DFT results

When C at the asymmetric 31° grain boundary (-5 -3 4)/(-3 2 1) in θ-CuAl2 (lowest arrangement found, 3.63 solute atoms per nm²) is calculated with PBEsol + Landauer transport (remark: the same calculation in r2SCAN missed its lab check on pure metals' clean boundaries; the solute changed the boundary's structure; a lower structure may exist), the specific resistance added to the clean boundary's is 0.225 fΩ m², the specific resistance is 1.16 fΩ m², the mean electron reflection probability (incident from the (-5 -3 4) grain) is 53.8 %, the mean electron reflection probability (incident from the (-3 2 1) grain) is 52.4 % and the Landauer conductance per area is 0.4593 ×10¹⁵ S/m². When interstitial C at the asymmetric 52.2° grain boundary (3 -4 0)/(2 -11 10) (Σ75) in bcc Mo (site ranked 87 of 140 from the most stable by a learned potential, 0.67 solute atoms per nm²) is calculated with LAK + Landauer transport (remark: the same calculation in r2SCAN missed its lab check on pure metals' clean boundaries), the specific resistance added to the clean boundary's is 0.041 fΩ m², the specific resistance is 1.04 fΩ m², the mean electron reflection probability (incident from the (3 -4 0) grain) is 54.5 %, the mean electron reflection probability (incident from the (2 -11 10) grain) is 53.8 % and the Landauer conductance per area is 0.5210 ×10¹⁵ S/m². We ran PBEsol + Landauer transport on Ti at the Σ11 (113)[1-10] symmetric tilt grain boundary in fcc Rh (substituting for Rh, 2.78 solute atoms per nm²) (remark: the same calculation in r2SCAN missed its lab check on pure metals' clean boundaries; may not be converged) and found that its specific resistance added to the clean boundary's is 0.116 fΩ m², its specific resistance is 0.318 fΩ m², its mean electron reflection probability is 42.7 % and its Landauer conductance per area is 1.344 ×10¹⁵ S/m². When B impurity at the hcp Ru (112̄3)[11̄00] symmetric tilt GB (interstitial dopant, areal concentration 1.21×10¹⁸ m⁻²) is calculated with PBEsol + Landauer transport (remark: the same calculation in r2SCAN missed its lab check on pure metals' clean boundaries; may not be converged), the specific resistance added to the clean boundary's is 0.010 fΩ m², the specific resistance is 0.658 fΩ m², the mean electron reflection probability is 53.2 % and the Landauer conductance per area is 0.8094 ×10¹⁵ S/m². We ran PBEsol + Landauer transport on Ag at the Σ5 (210)[001] symmetric tilt grain boundary in fcc Ir (substituting for Ir, 3.03 solute atoms per nm²) (remark: the same calculation in r2SCAN missed its lab check on pure metals' clean boundaries; may not be converged) and found that its specific resistance added to the clean boundary's is 0.129 fΩ m², its specific resistance is 0.577 fΩ m², its mean electron reflection probability is 54.3 % and its Landauer conductance per area is 0.9418 ×10¹⁵ S/m². When silver at the Σ3 (111) coherent twin boundary with a [11̄0] tilt axis in fcc copper (substituted for Cu, areal solute concentration 3.01 atoms/nm²) is calculated with LAK + Landauer transport (remark: the same calculation in r2SCAN missed its lab check on pure metals' clean boundaries; the solute hardly binds there; the solute's site lies off the boundary plane; may not be converged), the specific resistance added to the clean boundary's is 0.0313 fΩ m², the specific resistance is 0.0570 fΩ m², the mean electron reflection probability is 5.97 % and the Landauer conductance per area is 1.049 ×10¹⁵ S/m². When Al substitutionals on Ti sites at the (113) TB in C54 TiSi₂ (1.4 solute atoms nm⁻², cell setting with a shortest and c longest) is calculated with LAK + Landauer transport (remark: the same calculation in r2SCAN missed its lab check on pure metals' clean boundaries; may not be converged), the specific resistance added to the clean boundary's is 0.23 fΩ m², the specific resistance is 1.89 fΩ m², the mean electron reflection probability is 53.3 % and the Landauer conductance per area is 0.2820 ×10¹⁵ S/m². We ran PBEsol + Landauer transport on nickel incorporated on the ruthenium sublattice at the Σ5 (310) symmetric tilt grain boundary about [001] in CsCl-type RuAl (3.55 at/nm² of solute) (remark: the same calculation in r2SCAN missed its lab check on pure metals' clean boundaries; the solute hardly binds there; the solute's site lies off the boundary plane; may not be converged) and found that its specific resistance added to the clean boundary's is 0.090 fΩ m², its specific resistance is 2.33 fΩ m², its mean electron reflection probability is 75.4 % and its Landauer conductance per area is 0.3232 ×10¹⁵ S/m². When substitutional Ag on Ni sites at the Σ3 (112)[11̄0] STGB in CsCl-structured NiAl (2.49 at/nm² of solute) is calculated with r2SCAN + Landauer transport (remark: this method missed its lab check on pure metals' clean boundaries; may not be converged), the specific resistance added to the clean boundary's is 0.010 fΩ m², the specific resistance is 0.301 fΩ m², the mean electron reflection probability is 23.9 % and the Landauer conductance per area is 0.7967 ×10¹⁵ S/m². We ran r2SCAN + Landauer transport on C substituting for Si at the (101) twin boundary in MnP-type NiSi (0.99 solute atoms per nm²) (remark: this method missed its lab check on pure metals' clean boundaries; a lower structure may exist; may not be converged) and found that its specific resistance added to the clean boundary's is 0.51 fΩ m², its specific resistance is 2.18 fΩ m², its mean electron reflection probability is 57.7 % and its Landauer conductance per area is 0.2642 ×10¹⁵ S/m².